First-principles data

bare Si(100), with buckled dimers (p(2×2)), one impact of a neutral 50 eV Ar atom, incident at 55° from the normal, on a line that passes 0.80 Å from Si at the top and 1.31 Å from Si 1.4 Å below the top, slab at 0 K by DFT-r2SCAN (remark: not checked against measurements; not converged with the k-mesh; one trajectory, not a mean) → reaction energy for initial slab + free projectile → relaxed slab + outgoing species at rest 5.15 eV
reconstructed F-terminated a-SiO2 surface, one impact of a neutral 5 eV O atom, at normal incidence, lateral offsets 0.56 Å from F (1.4 Å down from the top) and 0.92 Å from Si (2.3 Å down from the top), surface at 0 K by DFT-r2SCAN (remark: not checked against measurements; one trajectory, not a mean; a learned potential made the glass) → ΔE_lasting = E(relaxed slab with O) + E(whatever left it, at rest) − E(untouched slab) − E(free O) -0.23 eV